DFT results

With HISS, we obtain for Hf2NiAs (P21/m) a near-Fermi-level density of states (DOS, window half-width ≈ 0.4 eV) of 0.406 states/eV per atom. With optB86b-vdW, we obtain for RhAg2In (P4/mmm) a near-Fermi-level density of states (DOS, window half-width ≈ 0.4 eV) of 0.289 states/eV per atom. With DFT-r2SCAN, we obtain for beta-Sn (I41/amd) a near-Fermi-level density of states (DOS, window half-width ≈ 0.4 eV) of 0.471 states/eV per atom. With DFT-PBEsol, we obtain for the Zn(Ag) defect (site 4 of 7) in Pd3Ag13 (Amm2) (site fraction 1/26) a near-Fermi-level density of states (DOS, window half-width ≈ 0.4 eV) of 0.270 states/eV per atom. With rVV10, we obtain for the Li(In) defect (site 1 of 2) in In3Te4 (R-3m) (site fraction 1/12) a near-Fermi-level density of states (DOS, window half-width ≈ 0.4 eV) of 0.356 states/eV per atom. Calculations on Sc3AsTe (P2_1/m) with optB88-vdW yield a near-Fermi-level density of states (DOS, window half-width ≈ 0.4 eV) of 0.849 states/eV per atom. With DFT-PBEsol, we obtain for the V(Zn)^× defect (5-fold site) in Ba2CuZn3Sn4 (P-4m2) (30-atom supercell) (remark: doubtful) a near-Fermi-level density of states (DOS, window half-width ≈ 0.4 eV) of 0.360 states/eV per atom. With DFT (LDA), we obtain for Cr5MnSi2 (P-4m2) a near-Fermi-level density of states (DOS, window half-width ≈ 0.4 eV) of 0.778 states/eV per atom. Calculations on the Ca(Mg) defect in Mg3RhPd2Ga3 (P-62m) (site fraction 1/9) with DFT-HSE06 yield a near-Fermi-level density of states (DOS, window half-width ≈ 0.4 eV) of 0.288 states/eV per atom. With DFT-HSE06, we obtain for the Pb(Mg) defect (next to 12 Mg) in Mg7Au (Fm-3m) (site fraction 1/56) (remark: doubtful) a near-Fermi-level density of states (DOS, window half-width ≈ 0.4 eV) of 0.417 states/eV per atom. Calculations on the V(Te)^× defect (site 2 of 4) in NbW3Se4Te4 (Pm) (24-atom supercell) with OFR2 yield a near-Fermi-level density of states (DOS, window half-width ≈ 0.4 eV) of 0.435 states/eV per atom. With WC, we obtain for La12Sc6CoPt11 (Amm2) a near-Fermi-level density of states (DOS, window half-width ≈ 0.4 eV) of 1.030 states/eV per atom. Calculations on the La(Sr) defect in SrPtPd2As (C2/m) (site fraction 1/6) with DFT-PBEsol yield a near-Fermi-level density of states (DOS, window half-width ≈ 0.4 eV) of 0.461 states/eV per atom. With DFT-HSE06, we obtain for Pb4S3 (C2/m) a near-Fermi-level density of states (DOS, window half-width ≈ 0.4 eV) of 0.308 states/eV per atom. With HLE17, we obtain for ScIrAu2 (P4/mmm) a near-Fermi-level density of states (DOS, window half-width ≈ 0.4 eV) of 0.217 states/eV per atom. Calculations on the v(S)^× defect (site 2 of 9) in Hf4VS9Te (P3m1) (45-atom supercell) with r2SCAN+D3(BJ) (remark: doubtful: the cells may differ in a second way, such as a distortion that only some of them made, so their differences needn't come from the stated change) yield a near-Fermi-level density of states (DOS, window half-width ≈ 0.4 eV) of 0.302 states/eV per atom, a spin polarisation near the Fermi level of 26.11 %, a M_tot per cell of 2.714 μB and a max. atomic spin moment ms of 1.529 μB.